Computed values

Crystal; Space group; Theory; Remark; Energy of mixing from GaSiO3 and AlSiO3 in the P-31m structure [meV/atom]
AlGaSi2O6; P31m; PBEsol+D3(BJ); doubtful: it includes the strain energy of another functional's geometry; -18.30